Simulation summary

Q: What does HSE06 give for Ti₃In (space group P4/mmm) (remark: doubtful)?
A: The Fermi velocity averaged over the Fermi surface is 3.919 10⁵ m/s.

Task: estimate the HSE06 result for Ti₂Ni₄ZnAl (space group P3̄m1) (on the lattice of Hf2Ni4ZnAl).
Answer: bulk modulus 107 GPa